According to r²SCAN, a Ni<sub>Ga</sub> center in L12 GaFe<sub>3</sub> (substituted fraction x = 1/8) has an electronic DOS in a window of about ±0.4 eV centered on the Fermi energy of 0.566 states/eV per atom, a near-E<sub>F</sub> spin polarization of -54.66 %, a total spin moment per cell of 60.6 Bohr magnetons and a maximum local spin moment of 2.681 Bohr magnetons.
According to mBEEF, the (100) surface of YbCr2Si2 (I4/mmm) (3.7 Å film) (remark: doubtful) has an electron work function of 4.08 eV.
At the PET-OMat-S (machine-learned potential) level, NiCo<sub>3</sub>Zr<sub>4</sub>Si<sub>4</sub> (Pm) shows a formation enthalpy of -0.87 eV atom⁻¹.
According to SOGGA, a neutral Cu-on-Se antisite in Sr2Cu2SSeF2 (P4mm) (32-atom cell, from the pure elements) (remark: doubtful: it includes the strain energy of another functional's geometry) has an E<sub>form</sub> of 3.94 eV.
According to HISS, CoNbGe (110) (F-43m) (d<sub>slab</sub> = 6.0 Å) (remark: doubtful: it includes the strain energy of another functional's geometry) has a surface energy per unit area of 2.89 J/m^2.
At the PBEsol level, Bi substituting for Ti in D019 Ti3In (P63/mmc) (1 in 18) shows a substitution energy E<sub>sub</sub> of 0.69 eV.
At the r²SCAN level, a Cd<sub>Sn</sub> center in SnAlGa<sub>5</sub> (P4/mmm) (substituted fraction x = 1/4) shows a unit-cell edge length a of 4.052 Å, a cell parameter along the c axis of 8.327 Å, an average of the 8 shortest interatomic distances from the doping site of 2.931 Å and a volume change per atom of -0.627 %.
According to HSE06, a Vac<sub>N</sub><sup>×</sup> center in InVSc<sub>2</sub>N (P4/mmm) (30-atom supercell, referenced to the pure elements) (remark: doubtful: it includes the strain energy of another functional's geometry) has an E<sub>form</sub> of 3.56 eV.
At the MACE-MPA-0 (machine-learned potential) level, a V<sub>O</sub><sup>×</sup> center (next to 2 Pt and 1 Ru) in PtRuO<sub>4</sub> (P2<sub>1</sub>/c) (24-atom supercell, referenced to the pure elements) shows an E<sub>form</sub> of 2.55 eV.
According to r2SCAN+rVV10, SnAgCl<sub>3</sub> (10-10) (R-3) (d<sub>slab</sub> = 4.1 Å) has an ionization potential (IP) of 6.47 eV.
At the r²SCAN level, AlTaTiC (P-6m2) shows a unit-cell edge length a of 3.055 Å and a cell parameter along the c axis of 13.85 Å.
According to r²SCAN, a Nb<sub>Ta</sub> center (site 3 of 3) in Mo<sub>4</sub>Ta<sub>5</sub> (P-3m1) (substituted fraction x = 1/20) has an electronic DOS in a window of about ±0.4 eV centered on the Fermi energy of 0.786 states/eV per atom.
According to PBEsol, Mg2YGa4 (C2/c) has a minimum distance between any two atoms of 2.465 Å.
At the HSEsol level, InSc<sub>2</sub>YN<sub>4</sub> (P2/m) shows a theoretical largest E<sub>g</sub> near the Fermi energy of 1.780 eV and a theoretical E<sub>LUMO</sub> − E<sub>HOMO</sub> of 1.780 eV.
According to PBEsol, HfZr3Pt4Al2Bi2 (C2) has a formation enthalpy of -0.91 eV atom⁻¹.
According to PBEsol, Ni<sub>2</sub>CaO<sub>5</sub> (Cmcm) (remark: not the ground state; doubtful) has a formation enthalpy of -1.13 eV atom⁻¹.
According to r²SCAN, BaCrP2O7 (P-1) has a maximum local spin moment of 3.737 Bohr magnetons.
At the r²SCAN level, a Cd<sub>Mg</sub><sup>×</sup> center in ZnCdMgO<sub>3</sub> (C2/m) (supercell of 36 atoms) shows a theoretical largest E<sub>g</sub> near the Fermi energy of 1.188 eV and a theoretical E<sub>LUMO</sub> − E<sub>HOMO</sub> of 1.188 eV.
According to PBEsol, the (11-20) surface of UBi2O6 (P-3m1) (7.7 Å film) has an ionization potential (IP) of 5.40 eV.
At the r²SCAN level, a neutral Cu vacancy in quadruple perovskite YFe4Cu3O12 (Im-3) (40-atom cell) (remark: doubtful) shows an average outward displacement of the defect's nearest neighbors of 0.167 Å and a largest displacement of a host atom of 0.170 Å.
At the HSE06 level, a Sb<sub>Cu</sub> center in Cu (copper) (Fm-3m) (substituted fraction x = 1/27) (remark: doubtful) shows an electronic DOS in a window of about ±0.4 eV centered on the Fermi energy of 0.260 states/eV per atom.
At the HISS level, the (001) surface of YZn2Ge2 (Cmcm) (4.0 Å film) (remark: doubtful: it includes the strain energy of another functional's geometry) shows a surface energy per unit area of 0.87 J/m^2.
According to HSE06, the (001) surface of Au2CuSn4 (C2/m) (11.7 Å film) has an electron work function of 4.33 eV.
At the GW (G₀W₀@r2SCAN) level, Cd<sub>2</sub>Na<sub>2</sub>RbCsO<sub>4</sub> (C2) shows a theoretical band gap E<sub>g</sub> of 2.84 eV.
At the PET-OMat-S (machine-learned potential) level, NiRhMg<sub>4</sub> (P4/mmm) shows a polycrystalline shear modulus in the Voigt-Reuss-Hill approximation of 38.71 GPa, an aggregate Young's modulus Y (VRH) of 95.79 GPa, a C<sub>11</sub> of 117.7 GPa, a C<sub>12</sub> of 53.74 GPa, a C<sub>13</sub> of 44.36 GPa and a C<sub>33</sub> of 62.24 GPa.
According to HSE06, a Li<sub>Ag</sub> center (10-fold site) in Ag<sub>3</sub>Te<sub>2</sub> (P2) (substituted fraction x = 1/18) has an electronic DOS in a window of about ±0.4 eV centered on the Fermi energy of 0.405 states/eV per atom.
At the HSE06 level, Al<sub>5</sub>Ni<sub>3</sub>PtIr (110) (P4mm) (d<sub>slab</sub> = 8.2 Å) shows an electronic DOS in a window of about ±0.2 eV centered on the Fermi energy of 0.330 states/eV per atom.
At the r²SCAN level, Nb<sub>2</sub>CN (11-20) (P-6m2) (d<sub>slab</sub> = 6.0 Å) shows a mean nearest-neighbor separation of 2.071 Å, a film thickness t from the outermost nuclear positions of 4.509 Å and a minimum distance between any two atoms of 1.985 Å.
At the PBEsol level, a P<sub>C</sub> center (4-fold site) in SnSi<sub>7</sub>C<sub>2</sub>Ge<sub>6</sub> (Cm) (substituted fraction x = 1/6) shows a substitution energy E<sub>sub</sub> of -1.21 eV.
According to HSE06, CrAsS4 (C2/m) has a total magnetic moment per atom of 0.50 μB/atom.
According to BEEF-vdW, a neutral O interstitial in W2CrTeO12 (P1) (32-atom cell) has a total spin moment per cell of 2 Bohr magnetons and a maximum local spin moment of 0.851 Bohr magnetons.
At the EAM (force field) level, AlCuPtZr (F-43m) shows a C<sub>11</sub> of 114.5 GPa, a C<sub>12</sub> of 119.7 GPa and a C<sub>44</sub> of 42.84 GPa.